{"formula": "intermediate species in the formation of W(HCOO)(OH)Cl2 from WO2Cl2 and HCHO by gas-phase addition", "case": "singlet, whose only reacting bonds are the old H-C and the new C-O", "xc": "ωB97X-D3(BJ)", "H-C internuclear distance for the bond broken in going from reactants to products [Å]": 1.10, "Mayer bond order of the H–C bond broken in the reaction": 0.92, "H–O separation for the bond created by the reaction [Å]": 3.66, "MBO of the H–O bond that forms in the reaction": 0.00, "C–O separation for the bond created by the reaction [Å]": 1.42, "MBO of the C–O bond that forms in the reaction": 0.90}
{"formula": "product complex of the gas-phase protolysis Ir(MeCp)(chd) + CH3OH → Ir(CH3O)(chd) + MeCpH", "case": "singlet; MeCpH: 1-methylcyclopentadiene, chd: 1,3-cyclohexadiene", "xc": "ωB97X-D3(BJ)", "H–C separation for the bond created by the reaction [Å]": 1.10, "MBO of the H–C bond that forms in the reaction": 0.93}